Calculated properties

Bi2Ga [I4/mmm] / MACE-MPA-0 (machine-learned potential) / lowest zone-center optical phonon frequency (negative if imaginary): 26.23 1/cm
Sr2Pd2Ga [C2/c] / PBEsol / volume: 23.3 Å³/atom